Computed values

Calculations on rhombohedral Sr2CuO2Cl (R-3m) with HSEsol yield a calculated least direct gap of 4.25 eV, a density of 4.11 g/cm³ and an energy above competing phases of -13 meV/atom. With r2SCAN+rVV10, we obtain for monoclinic SrSn3S4 (strontium tin sulfide) (Pm) a magnetic moment of 0.00 μB/atom. Calculations on the (1 1 0) surface of tetragonal ScV2Al4 intermetallic (I4/mmm) with PBEsol yield a surface energy of 1.94 J/m2. With HSE06, we obtain for beta-HfMo2O8 (C2/c) a volume of 13.0 Å³/atom. With r2SCAN+U, we obtain for Ho3VO6 (R-3) a shear modulus of 43 GPa and a Young's modulus of 119 GPa. Calculations on tetragonal BaZnSbF (P4/nmm) with r2SCAN+rVV10, quasi-harmonic to first order yield a mean linear thermal expansion from 300 to 1000 K by r2SCAN of 16.3 10⁻⁶/K, a thermal pressure coefficient at 300 K by r2SCAN of 2.22 MPa/K, a mean Grüneisen parameter at 300 K by r2SCAN of 1.33 and a mean linear thermal expansion at 300 K by r2SCAN of 15.8 10⁻⁶/K. With Boltzmann equation in PET-MAD, on a structure that the potential relaxed and DFT didn't, we obtain for monoclinic Lu2O3 (lutetium oxide) (C2/m) (temperature: 300, grain: 20) a mean lattice thermal conductivity in grains of 20 nm at 300 K by the Boltzmann equation in a learned potential of 2.29 W/(m K). Calculations on the (30-31) surface of hexagonal LaPd5 intermetallic (P6/mmm) with PBEsol yield a work function of 4.22 eV. Calculations on triclinic TlTeSe2(1 -1 1) surface (P-1) with r2SCAN+rVV10 yield a work function of 4.89 eV. With HSE06, we obtain for Mg2Zn3TeS4 (I-4m2) (temperature: 300) a lattice thermal conductivity along c at 300 K by the Boltzmann equation in HSE06 of 3.69 W/(m K). Calculations on gamma-lithium aluminate with r2SCAN yield a magnetic moment of 0.00 μB/atom. With r2SCAN+rVV10, we obtain for tetragonal CaGa2SnAs4 (calcium gallium tin arsenide) (I-42m) a Debye mean of the sound speeds of 1.92 km/s, a highest sound speed in any direction of 4.16 km/s, a lowest sound speed in any direction of 1.55 km/s, an acoustic impedance of a polycrystal of 18.5 MRayl and a least lattice thermal conductivity at 300 K by Cahill's model of 0.44 W/(m K). Calculations on monoclinic Fe4Ge3As(0 1 1) surface (Pm) with r2SCAN yield a surface energy of 1.31 J/m2. Calculations on InSnBi (Pnma) with PBEsol yield a volume of 28.6 Å³/atom. Calculations on orthorhombic Ti3NbIr2 intermetallic (Cmmm) with r2SCAN yield a volume of 15.4 Å³/atom. Calculations on Mg6HgMnO8 (P4/mmm) with r2SCAN+U yield a magnetic moment of 0.00 μB/atom.